{"formula": "H-terminated Si(001)-(2×1) under −3.0% biaxial strain", "case": "neutral S atom on Si's site, 2.22 nm² cell", "xc": "RPBE//r2SCAN+rVV10", "remark": "r2SCAN+rVV10 missed its lab check; a carrier lies partly on the slab's underside; a state is metallic, and so sensitive to the k-mesh", "segregation energy from the ninth atomic layer to the top atomic layer, with that site's H gone to the gas as ½ H2 (negative if favourable) [eV]": -1.24}